DFT results

According to HSE06 on r²SCAN geometries, an O atom (bonded to 1 In, 1 Ga and 2 Zn; 2.97 Å from the defect) at an O vacancy holding two H (charge 0; as two H on metals; the missing O was bonded to 1 In, 1 Ga and 2 Zn; nearest metals Ga at 1.9 Å, Zn at 2.1 Å, Zn at 3.1 Å, In at 3.3 Å and In at 3.4 Å) in amorphous InGaZnO4 (cooled at 270 K/ps) (remark: such values missed their lab check; a learned potential made the glass; includes a lasting rearrangement of the glass; the sign means little, as η is near 1) has a C_Q(¹⁷O) of 3.88 MHz.